First-principles data

| Formula | Space group | Theory | Magnetic moment [μB per atom] |
|---|---|---|---|
| MgBe2As2 | #164 | HSE06+D3 | 0.00 |
| La3GaCl3 | #221 | r2SCAN+rVV10 | 0.00 |
| LuAg3Sc2S6 | #162 | r2SCAN+rVV10 | 0.00 |
| ordered BaMg0.5Cd1.5 | #166 | r2SCAN+rVV10 | 0.00 |
| BaCuH | #166 | r2SCAN+rVV10 | 0.00 |
| Cs2SrPbF6 | #148 | r2SCAN | 0.00 |
| LiLaTa2O7 | #119 | r2SCAN | 0.00 |
| ScZn2Ga3 | #164 | r2SCAN | 0.00 |
| Rb2MgGeSe4 | C2 | r2SCAN+rVV10 | 0.00 |
| Cs2GeBrCl3 | #44 | r2SCAN+rVV10 | 0.00 |
| ZrTi2 | #191 | r2SCAN | 0.00 |
| Ga2OSe2 | P-3m1 | r2SCAN+rVV10 | 0.00 |
| Sb2TeS2 | #14 | r2SCAN+rVV10 | 0.00 |
| HfSbTe | Immm | r2SCAN+D4 | 0.00 |
| PON | #9 | HSE06 | 0.00 |
| Th3In5 | #63 | r2SCAN | 0.00 |
| OsHgZn2 | #139 | PBEsol | 0.00 |
| MgBe2Br6 | C2/m | rev-vdW-DF2 | 0.00 |
| CaPb2F6 | Immm | PBEsol | 0.00 |
| Zr2NbMoCl2 | #99 | vdW-DF3-opt2 | 0.00 |
| Heusler LiPd2Ga | #225 | PBEsol | 0.00 |
| NiAs-type ScTe | - | r2SCAN+rVV10 | 0.00 |
| Ti2SnC MAX phase | - | PBEsol | 0.00 |
| AgCuSnS3 | #9 | r2SCAN | 0.00 |
| Cs3TaS4 | #217 | r2SCAN+rVV10 | 0.00 |
| MgSb2O6 | #162 | r2SCAN+rVV10 | 0.00 |
| ordered ZrSe1.5S1.5 | #6 | r2SCAN+rVV10 | 0.00 |
| PdIn2Te3 | #166 | r2SCAN | 0.00 |
| NaY(TeO3)2 | #14 | r2SCAN | 0.00 |
| orthorhombic Sr2Si | - | r2SCAN | 0.00 |
| 1T-SiTe2 | #164 | r2SCAN+D4 | 0.00 |
| monoclinic Cu2GeS3 | - | r2SCAN | 0.00 |